compound, symmetry, system, functional, remark, result
Bi6O3GeS5, No. 8, close dopant pair, r2SCAN meta-GGA, doubtful: it includes the strain energy of another functional's geometry, pair interaction energy E_int (negative values indicate attraction) -1.270 eV
In5Cu2Sr, No. 12, -, HSE12, -, computed energy gap 0.0 eV
Zr2NbPt9, P4/mmm, "neutral Nb-on-Zr antisite, 24-atom cell, from the pure elements", PET-OMat-S (machine-learned potential), -, E_form 2.1 eV
Sn3Ni2RhSc3, No. 189, -, DFT (PBEsol), -, ΔHf -0.8 eV per atom
ordered K0.6Na0.4I(010), No. 71, 10.3 Å thin film, GAM, -, electron affinity (EA) 1.9 eV
MnN, Fm-3m, "Br substituting for N, 1 in 16", rev-vdW-DF2, not the ground state, density of states within about 0.4 eV of the Fermi energy 0.743 states/eV per atom; electron spin polarization in an energy window around EF -7.03 %; total magnetic moment per cell 41.38 μB; maximum site-projected spin moment 2.727 μB
Sc2BiO, P4/nmm, "neutral O vacancy, 32-atom cell", DFT-LDA, -, density of states within about 0.4 eV of the Fermi energy 0.496 states/eV per atom
delafossite cuprous aluminate, No. 166, "lead at the aluminum position, 1 in every 13 substituted", DFT (PBEsol), -, total magnetic moment per cell 1 μB; maximum site-projected spin moment 0.168 μB
Ga3RuZr2(10-10), No. 194, 9.0 Å thin film, r2SCAN meta-GGA, -, avg. NN distance rNN 2.710 angstrom; slab thickness between the outermost nuclei 7.862 angstrom; smallest interatomic separation 2.529 angstrom
CuPt2(100), No. 63, 7.5 Å thin film, r2SCAN+SOC, -, E_vac − EF 5.2 eV
GaAl5Sb6, Pmm2, "neutral Ga-on-Sb antisite (site 1 of 4), 48-atom cell, from the pure elements", DFT-LDA, doubtful: it includes the strain energy of another functional's geometry, E_form 1.8 eV
GaNiTa(10-10), No. 189, 16.3 Å thin film, HISS, doubtful: it includes the strain energy of another functional's geometry, surface energy 3.0 J/m^2